Simulation summary

Q: What does WC give for In₂AgZn (space group P4mm) (remark: doubtful)?
A: The ⟨vF⟩ is 10.71 10⁵ m/s.

Q: What does HSE06 give for Ag₂In (space group R3m) (remark: doubtful)?
A: The ⟨vF⟩ is 12.17 10⁵ m/s.

Task: estimate the vdW-DF-cx result for ZrRuAg2 (space group P4/mmm) (remark: doubtful).
Answer: ⟨vF⟩ 4.860 10⁵ m/s

Task: estimate the WC result for RhPt₃ (space group P4/mmm).
Answer: ⟨vF⟩ 3.270 10⁵ m/s

Q: What does HISS give for L12 Pt3Ag (space group Pm-3m) (remark: doubtful)?
A: The ⟨vF⟩ is 4.564 10⁵ m/s.

Task: estimate the r²SCAN result for CaAuB (space group P-6m2) (on the lattice of CaIrB) (remark: doubtful).
Answer: ⟨vF⟩ 6.067 10⁵ m/s

Task: estimate the r²SCAN result for ZrS (space group P4/nmm) (+2% (001) biaxial strain) (remark: doubtful).
Answer: ⟨vF⟩ 4.984 10⁵ m/s and E_strain 13.55 meV/atom

Task: estimate the PBEsol result for Zr₂MoPd (space group Fm3̄m) (remark: doubtful).
Answer: ⟨vF⟩ 4.098 10⁵ m/s

Task: estimate the HSE06+D3(BJ) result for LaBr₂ (space group R3m) (+1.2% (0001) biaxial strain).
Answer: ⟨vF⟩ 1.555 10⁵ m/s, E_strain 1.767 meV/atom and mean in-plane stress (negative in compression) 0.727 GPa

Q: What does r²SCAN give for Re₃Ga (space group Fm3̄m) (constrained to the Mn₃Ga lattice) (remark: doubtful)?
A: The ⟨vF⟩ is 3.580 10⁵ m/s.

Task: estimate the r²SCAN result for Ba₃La (space group Cmmm) (remark: doubtful).
Answer: ⟨vF⟩ 2.526 10⁵ m/s

Q: What does LDA give for In2CuAu (space group Amm2) (remark: doubtful)?
A: The ⟨vF⟩ is 10.16 10⁵ m/s.